Computed values

LDA run on Cd6S4SeTe (space group R3), In substituting for Cd (next to 3 S and 1 Se), 1 in 12 (remark: doubtful: it includes the strain energy of another functional's geometry) finished: substitution energy = 0.80 eV
r²SCAN+rVV10 run on In3Ga3SeTe5 (space group Cm), Hg at the Ga position (site 2 of 3), site fraction 1/9 (remark: doubtful: it includes the strain energy of another functional's geometry) finished: substitution energy = 1.11 eV
PBEsol run on Ba2Rh3IrSn4 (space group P-4m2), Sb at the Sn position (site 2 of 3), site fraction 1/16 finished: substitution energy = -0.17 eV
PET-OMat-S (machine-learned potential) run on InGaS2 (space group I4/mcm), Hg at the Ga position, site fraction 1/8 finished: substitution energy = 1.89 eV
PET-MAD-S 1.6 (machine-learned potential) run on BaSe2S (space group P-421m), K substituting for Ba, 1 in 8 finished: substitution energy = 2.49 eV
mBEEF run on TaRuRh2 (space group P4/mmm), Ir substituting for Ru, 1 in 8 (remark: doubtful: it includes the strain energy of another functional's geometry) finished: substitution energy = -0.70 eV
HSE06 run on Ag3BiTe4 (space group C2/m), P at the Te position (next to 4 Ag and 2 Bi), site fraction 1/12 (remark: doubtful: it includes the strain energy of another functional's geometry) finished: substitution energy = 1.38 eV
r2SCAN run on β-ZnP2 (space group P21/c), Br substituting for Zn (site 1 of 2), 1 in 16 finished: substitution energy = 3.42 eV
PBEsol run on MnFe2Si (space group Fm-3m), Pb at the Mn position, site fraction 1/8 finished: substitution energy = 3.79 eV
rVV10 run on InGa2TeSe2 (space group P1), P at the Se position (site 4 of 4), site fraction 1/12 finished: substitution energy = 1.09 eV
r2SCAN run on Zn2SnSe4 (space group I-4), Pb substituting for Sn, 1 in 5 finished: substitution energy = 0.78 eV
r2SCAN run on iron distannide (FeSn2) (space group Fmmm), As at the Fe position, site fraction 1/12 finished: substitution energy = 1.73 eV
HSE06 run on PtCu3 (space group I4/mmm), Pd at the Cu position (site 2 of 2), site fraction 1/24 finished: substitution energy = 0.09 eV
MACE-MPA-0 (machine-learned potential) run on Rb2KRhF6 (space group Fm-3m), Ag substituting for K, 1 in 4 finished: substitution energy = 3.71 eV
rVV10 run on SrBi2O4 (space group C2/m), S substituting for O (site 2 of 4), 1 in 16 finished: substitution energy = 1.85 eV
SevenNet-0 (machine-learned potential) run on Pd4Ag3Cu (space group C2/m), Ni substituting for Pd, 1 in 16 finished: substitution energy = 0.56 eV
r²SCAN+SOC run on Sc4Ru3Pd (space group P4/mmm), Ag at the Pd position, site fraction 1/4 (remark: doubtful: it includes the strain energy of another functional's geometry) finished: substitution energy = 1.23 eV
BEEF-vdW run on K2SnHfSe4 (space group P2/m), Sb at the Sn position, site fraction 1/4 (remark: doubtful: it includes the strain energy of another functional's geometry) finished: substitution energy = 0.99 eV
N12 run on scandium oxide bromide (ScOBr), Lu at the Sc position in a sheet, site fraction 1/8 (remark: doubtful: it includes the strain energy of another functional's geometry) finished: substitution energy = -0.20 eV
PBEsol run on RuIr3 (space group P63/mmc), Pd at the Ir position, site fraction 1/18 finished: substitution energy = 0.49 eV
r2SCAN run on clinoenstatite-type magnesium metagermanate, Pt at the Mg position (site 1 of 2), site fraction 1/8 finished: substitution energy = 7.93 eV
r2SCAN run on Zr4N (space group Pm-3m), C at the N position, site fraction 1/8 finished: substitution energy = 2.27 eV
PBEsol run on RbCuC2 (space group P42/mmc), Ge at the C position, site fraction 1/16 finished: substitution energy = 1.94 eV
mBEEF run on Mg4PdAg2 (space group R-3m), Hg substituting for Ag, 1 in 8 (remark: doubtful: it includes the strain energy of another functional's geometry) finished: substitution energy = -0.23 eV